Within r2SCAN+rVV10, an unsupported (101) nanosheet comprising 2 cationic layers of t-ZrO2 (P42/nmc) (hkl relative to a 3.6 Å × 3.6 Å × 5.2 Å cell, unpassivated) (remark: not checked against measurements) is found to have a surface stress along the cell's 7.19 Å edge (positive if tensile) of 5.52 N/m, a surface stress perpendicular to the cell's 7.19 Å edge (positive if tensile) of 4.78 N/m and a magnitude of the shear surface stress along the cell's 7.19 Å edge of 0.01 N/m.